{"formula": "monoclinic gallium oxide", "case": "complex formed by sulfur on the oxygen site and a native gallium interstitial (S_O–Ga_i)", "xc": "HSE06", "binding energy for EF at the CBM (energy released on pairing) [eV]": 0.23, "binding energy for neutral pair from neutral constituents (energy released on pairing) [eV]": 0.23}
{"formula": "wurtzite ZnO", "sg": "P63mc", "case": "Mg on Zn's site next to interstitial Li", "xc": "PBE0", "binding energy for (Mg_Zn-Li_i)^• from Mg_Zn^× + Li_i^• (energy released on pairing) [eV]": 0.01}
{"formula": "alpha-quartz SiO2", "sg": "P3221", "case": "interstitial H next to interstitial O", "xc": "HSE06", "binding energy for (H_i-O_i)^• from H_i^• + O_i^× (energy released on pairing) [eV]": 0.42, "binding energy for (H_i-O_i)^× from H_i^• + O_i′ (energy released on pairing) [eV]": 2.26, "binding energy for (H_i-O_i)′ from H_i^• + O_i′′ (energy released on pairing) [eV]": 4.05}
{"formula": "monoclinic HfO2", "sg": "P21/c", "case": "S on O's site next to a vacancy of Hf", "xc": "HSE06", "remark": "S_O–v_Hf can rearrange into a lower defect; the host may rearrange around v_Hf(-2)", "binding energy for (S_O-V_Hf)′′ from S_O^× + V_Hf′′ (energy released on pairing) [eV]": 4.69}
{"formula": "4H-silicon carbide", "sg": "#186", "case": "complex formed by gallium on the silicon site and a silicon vacancy (Ga_Si–V_Si)", "xc": "HSE06", "remark": "Ga_Si–v_Si(-1) can rearrange into a lower defect; Ga_Si–v_Si can rearrange into a lower defect; v_Si can rearrange into a lower defect", "binding energy for EF at midgap (energy released on pairing) [eV]": -0.42}
{"formula": "tetragonal rutile tin dioxide", "case": "complex formed by aluminum on the tin site and antimony on the tin site (Al_Sn–Sb_Sn)", "xc": "PBE0", "binding energy for (Al_Sn-Sb_Sn)^• from Al_Sn^× + Sb_Sn^• (energy released on pairing) [eV]": 0.12, "binding energy for (Al_Sn-Sb_Sn)^× from Al_Sn′ + Sb_Sn^• (energy released on pairing) [eV]": 0.43}
{"formula": "α-alumina", "case": "complex formed by fluorine on the oxygen site and zirconium on the aluminum site (F_O–Zr_Al)", "xc": "HSE06", "remark": "some electrons of F_O–Zr_Al(-3) may be the host's own", "binding energy for (F_O-Zr_Al)′′′ from F_O′ + Zr_Al′ + e⁻ (energy released on pairing) [eV]": 2.76}
{"formula": "gallium nitride", "case": "complex formed by calcium on the gallium site and cadmium on the gallium site (Ca_Ga–Cd_Ga)", "xc": "HSE06", "binding energy for (Ca_Ga-Cd_Ga)^• from Ca_Ga^• + Cd_Ga^× (energy released on pairing) [eV]": 0.26, "binding energy for (Ca_Ga-Cd_Ga)^× from Ca_Ga^× + Cd_Ga^× (energy released on pairing) [eV]": 0.26, "binding energy for (Ca_Ga-Cd_Ga)′ from Ca_Ga^× + Cd_Ga′ (energy released on pairing) [eV]": 0.33, "binding energy for (Ca_Ga-Cd_Ga)′′ from Ca_Ga′ + Cd_Ga′ (energy released on pairing) [eV]": -0.50}
{"formula": "baddeleyite (zirconia)", "case": "complex formed by carbon on the oxygen site and an oxygen vacancy (C_O–V_O)", "xc": "HSE06", "remark": "C_O–v_O(+6) may not be converged; the host may rearrange around C_O(+4)", "binding energy for (C_O-V_O)^•••••• from C_O^•••• + V_O^•• (energy released on pairing) [eV]": -0.10}
{"formula": "CuAu-I ordered GaInAs2", "case": "complex formed by sulfur on the arsenic site and silicon on the indium site (S_As–Si_In), ordered alloy structure", "xc": "HSE06", "binding energy for EF at the VBM (energy released on pairing) [eV]": -0.65, "binding energy for EF at midgap (energy released on pairing) [eV]": -0.65, "binding energy for EF at the CBM (energy released on pairing) [eV]": -0.65, "binding energy for neutral pair from neutral constituents (energy released on pairing) [eV]": -0.65}
{"formula": "A-lanthanum oxide", "case": "complex formed by yttrium on the lanthanum site and yttrium on the lanthanum site (Y_La–Y_La)", "xc": "HSE06", "binding energy for (Y_La-Y_La)^• from Y_La^× + Y_La^• (energy released on pairing) [eV]": 0.19, "binding energy for (Y_La-Y_La)^× from Y_La^× + Y_La^× (energy released on pairing) [eV]": 0.03}
{"formula": "h-boron nitride", "case": "complex formed by beryllium on the boron site and magnesium on the boron site (Be_B–Mg_B)", "xc": "r2SCAN", "remark": "Be_B–Mg_B(0) has rearranged away from the named sites", "binding energy for (Be_B-Mg_B)^× from Be_B′ + Mg_B^• (energy released on pairing) [eV]": 1.39}
{"formula": "2H-WS2", "sg": "P63/mmc", "case": "Re on W's site next to a vacancy of S", "xc": "r2SCAN", "remark": "the donor level of Re_W is probably too deep", "binding energy for (Re_W-V_S)^• from Re_W^• + V_S^× (energy released on pairing) [eV]": 0.11, "binding energy for (Re_W-V_S)^× from Re_W^× + V_S^× (energy released on pairing) [eV]": 0.98, "binding energy for (Re_W-V_S)′ from Re_W^× + V_S′ (energy released on pairing) [eV]": 1.13}
{"formula": "monoclinic HZO", "sg": "#7", "case": "complex formed by gallium on the hafnium site and yttrium on the zirconium site (Ga_Hf–Y_Zr), ordered alloy structure", "xc": "r2SCAN", "remark": "the host may rearrange around Ga_Hf–Y_Zr(+2); the host may rearrange around Ga_Hf(+1); the host may rearrange around Y_Zr(+1)", "binding energy for (Ga_Hf-Y_Zr)^•• from Ga_Hf^• + Y_Zr^• (energy released on pairing) [eV]": 0.69}
{"formula": "tetragonal germanium dioxide", "case": "complex formed by antimony on the germanium site and silicon on the germanium site (Sb_Ge–Si_Ge)", "xc": "HSE06", "binding energy for EF at the VBM (energy released on pairing) [eV]": 0.08, "binding energy for EF at midgap (energy released on pairing) [eV]": 0.08, "binding energy for EF at the CBM (energy released on pairing) [eV]": 0.08, "binding energy for neutral pair from neutral constituents (energy released on pairing) [eV]": 0.08}
{"formula": "silicon", "case": "complex formed by a nitrogen substitutional and interstitial fluorine (N_Si–F_i)", "xc": "HSE06", "binding energy for EF at the VBM (energy released on pairing) [eV]": 0.83, "binding energy for EF at midgap (energy released on pairing) [eV]": 1.87, "binding energy for EF at the CBM (energy released on pairing) [eV]": 1.55, "binding energy for neutral pair from neutral constituents (energy released on pairing) [eV]": 2.44}